First-principles data

Compound, System, Functional, Remark, ⁶⁹Ga isotropic hyperfine coupling [MHz], Anisotropic part (A∥ − a_iso)/2 of the ⁶⁹Ga hyperfine interaction [MHz]
wurtzite gallium nitride, "aluminum–cadmium defect pair (Al_Ga–Cd_Ga), charge 0, spin 1/2, about Cs symmetry, nucleus: Ga with 4 N at 1.93 to 1.95 Å, 1.94 Å from the atom with the most spin, mean of 2 alike", DD-PBE0 on HSE06 geometries, the isotropic part lacks core polarization, -85.4, 1.66